{"formula": "Sr₂La₂NiW₂O₁₂", "sg": "R-3m", "case": "at 5 GPa", "xc": "SevenNet-0 (machine-learned potential)", "volume [A^3/atom]": 13}
{"formula": "Fe5Pt4Ni", "sg": "P4/mmm", "xc": "PET-OMat-S (machine-learned potential)", "volume [A^3/atom]": 13}
{"formula": "Mg₂SnCdSe₄", "sg": "C2/m", "case": "biaxial ε∥ = -0.75%, (010) plane", "xc": "HSE06", "volume [A^3/atom]": 23}
{"formula": "SnIBr₂", "sg": "C2/m", "case": "biaxial ε∥ = -1%, (001) plane", "xc": "HSE06+D3", "volume [A^3/atom]": 46}
{"formula": "TiAlB₄", "sg": "P6/mmm", "case": "biaxial ε∥ = +1.5%, (11-20) plane", "xc": "CHGNet 0.3.0 (machine-learned potential)", "volume [A^3/atom]": 9}
{"formula": "NbSn₂S₃Se₃", "sg": "R3", "case": "at 4 GPa", "xc": "r2SCAN+rVV10", "volume [A^3/atom]": 22}
{"formula": "Ta6W5Nb", "sg": "Immm", "case": "-1.5% biaxial strain in the (001) plane", "xc": "HISS", "volume [A^3/atom]": 17}
{"formula": "GaB₃N₂As₂", "sg": "Pmm2", "xc": "LDA", "remark": "doubtful: it relaxed to a cell whose proportions differ from the given one's by over 8%", "volume [A^3/atom]": 14}